Li2Mg2P3O9N in P213, no. 198, carbon incorporated on the oxygen sublattice, crystallographic site 12b, atomic coordinates (-0.01, 0.63, 0.1)
functional: r2SCAN with HSE06 band edges
(+/2+) thermodynamic transition level above the valence band edge: 2.24 eV
(+/2+) thermodynamic transition level below the conduction band edge: 5.22 eV
(0/+) thermodynamic transition level above the valence band edge: 2.98 eV
(0/+) thermodynamic transition level below the conduction band edge: 4.47 eV
(-/0) thermodynamic transition level above the valence band edge: 4.35 eV
(-/0) thermodynamic transition level below the conduction band edge: 3.10 eV

rock-salt BaTe in Fm-3m, interstitial Te
functional: r2SCAN+rVV10 with HSE06 band edges
N_unpaired (q = +2): 0.00
N_unpaired (q = +1): 1
N_unpaired (q = 0): 0.00

ZrAu2 in I4/mmm, (001) surface, ending in Au over Zr
functional: DFT (r2SCAN)
direction-averaged surface stress (tensile positive): 2.5 N/m

Cu2Al2Te3Se in C2, interstitial H, in the growth that favours it most
functional: r2SCAN+rVV10 with HSE06 band edges
E_form at the VBM (q = +1): 1.28 eV
E_form at the VBM (q = 0): 2.02 eV
E_form at the VBM (q = -1): 2.47 eV

HgBeSe2 in I-42d, no. 122, selenium self-interstitial
functional: r2SCAN with HSE06 band edges
N_unpaired (q = +2): 0.00
N_unpaired (q = +1): 1
N_unpaired (q = 0): 0.00

Tl3Cu3Ta2S8 in C2, Ti on Ta's site, in the growth that favours it most
functional: r2SCAN+rVV10 with HSE06 band edges
remark: further charges may be stable
formation energy with the Fermi level at midgap: -0.02 eV

ReO3-type AlF3, neutral vacancy on the aluminum sublattice, Al-rich limit
functional: DFT (r2SCAN)
change in total magnetic moment: 3 μB

Ta3N5 in Cmcm, no. 63, carbon incorporated on the nitrogen sublattice, at (0, 0.05, 0.12), Wyckoff 8f, μi from equilibrium with the crystal's decomposition phases
functional: r2SCAN with HSE06 band edges
E_form at the VBM (q = +3): -1.61 eV
E_form at the VBM (q = +2): 0.12 eV
E_form at the VBM (q = +1): 1.49 eV